DFT results

## K2BeO2 (P21/c)
r2SCAN meta-GGA results
hole effective mass along [100]: 2.1 m_e
hole effective mass along the b axis: 44 m_e

## PbFe2(P2O7)2 (P-1)
r²SCAN+U results
elastic stiffness constant C11: 152 GPa
elastic stiffness constant C12: 53.1 GPa
elastic stiffness constant C13: 50.2 GPa
elastic stiffness constant C22: 188 GPa
elastic stiffness constant C23: 55.4 GPa
elastic stiffness constant C33: 121 GPa

## Ir2Ge5 (C2/c)
r2SCAN meta-GGA results
wavelength of the reflectance dip: 570 nm
reflectance R(λ_dip): 44 %

## MnCrS4 (P2/m)
r²SCAN+rVV10 results
Cr quadrupolar coupling magnitude: 2.54 MHz
highest-frequency Cr NQR line: 1.36 MHz

## VWRuPt (Pmmm)
r2SCAN meta-GGA results
elastic stiffness constant C11: 397 GPa
elastic stiffness constant C12: 221 GPa
elastic stiffness constant C13: 267 GPa
elastic stiffness constant C22: 491 GPa
elastic stiffness constant C23: 198 GPa
elastic stiffness constant C33: 419 GPa

## CaLa4Co (P21/m)
r2SCAN meta-GGA results
average Bader volume per Ca atom: 25.6 Å3
average Bader volume per La atom: 39.4 Å3
average Bader volume per Co atom: 24.5 Å3

## Ti2Ge (Pnma)
r2SCAN meta-GGA results
average Bader volume per Ti atom: 12.6 Å3
average Bader volume per Ge atom: 24.2 Å3

## PbMgCdF6 (P-31c)
r²SCAN shifted to the HSE06 gap results
real part of the refractive index at 589 nm with the electric field perpendicular to c: 1.60
refractive index along the c axis at 589 nm: 1.59

## Ag2TcI6 (R-3)
HSE06 hybrid DFT results
calculated Eg^dir: 1.39 eV

## SrIrIn4 (Cmcm)
r2SCAN meta-GGA results
unscreened Drude plasma energy: 4.33 eV
lowest principal unscreened plasma frequency: 3.67 eV
ħω of the lowest plasmon: 11.81 eV
plasmonic FOM (−Re ε/Im ε) at 633 nm: 0.41
αs (opaque sample): 34 %
luminous transmittance T_lum for a 10 nm thin film: 25 %

## C14H18F4I2N2S2 (P-1)
HSE06 hybrid DFT results
calculated electronic band gap: 4.23 eV

## KRuAsO6 (P312)
r2SCAN meta-GGA results
basal-plane hole effective mass: 1.4 m_e
mh* along c: 8.0 m_e

## Ag2HgSiTeSe3 (Cm)
r²SCAN+rVV10 results
B/G ratio: 3.09
longitudinal sound velocity vL: 2.96 km s⁻¹
transverse sound velocity: 1.41 km s⁻¹
average acoustic velocity: 1.58 km s⁻¹
ΘD: 158 K
minimum lattice thermal conductivity: 0.36 W m-1 K-1

## La2Ga3Al3 (Pm)
r2SCAN meta-GGA results
lightness (L*): 83
a* value: 1
b* (CIELAB color): 3
colour coordinate C* (CIELAB): 3

## BiP3O9 (C2221)
r²SCAN with spin–orbit coupling results
r2SCAN+SOC band gap: 4.38 eV

## Hf3Mn2Rh (P4/mmm)
r2SCAN meta-GGA results
5d-projected local density of states at the Fermi level per eV per hafnium atom: 0.22
3d-projected local density of states at the Fermi level per eV per manganese atom: 1.17
4d-projected local density of states at the Fermi level per eV per rhodium atom: 0.39

## CaTiPd2 (P4/mmm)
r2SCAN meta-GGA results
average Bader volume per Ca atom: 13.9 Å3
average Bader volume per Ti atom: 10.2 Å3
average Bader volume per Pd atom: 25.2 Å3

## Na2CeScSe4 (P2/m)
r²SCAN+rVV10 results
electron effective mass mn* (density of states): 0.81 m_e
electron effective density of states (Nc) at 300 K: 1.8e+19 cm⁻³
CB1–CB2 separation within the CBM spin channel: 0.10 eV
energy separation to the opposite-spin conduction band minimum: 0.06 eV
mh: 41 m_e
valence band DOS mass: 14 m_e

## Mo3C2 (R-3c)
r2SCAN meta-GGA results
ΔHf: -0.07 eV per atom
measured: Mo3C2 (phase not stated): formation enthalpy -64 kJ/mol, or -0.133 eV/atom

## CaAu6Bi2 (P3m1)
r2SCAN meta-GGA results
dNN(Au–Au): 2.80 Å
Au–Bi nearest-neighbor distance: 3.22 Å
Ca–Au nearest-neighbor distance: 3.29 Å

## SrY2In3 (P4/mmm)
r2SCAN meta-GGA results
volume: 28.6 A^3/atom

## Ca4(CN2)N2 (Pnma)
HSE06 hybrid DFT results
calculated Eg^dir: 2.79 eV
calculated band gap including spin-orbit coupling: 2.79 eV

## C6H7N3O2 (P21/c)
r²SCAN+rVV10 results
hole effective mass at 4° from the a axis: 1.7 m_e
hole effective mass along the b axis: 5.5 m_e
mh at 4° to the (001) plane normal: 22 m_e

## La3NiPt2ZnSn2 (Amm2)
r2SCAN meta-GGA results
DOS at the Fermi level (SOC included): 0.62 per eV per atom